At the PET-OMAD-S (machine-learned potential) level, AgIn in P4mm, No. 99 (Cmm2 symmetry before relaxation) shows a ΔE (vs. P4mm phase) of 0.000 meV/atom.

According to MACE-MPA-0+D3(BJ) (machine-learned potential), ilmenite-type magnesium metagermanate has a ΔE (vs. P4mm phase) of -297.3 meV/atom.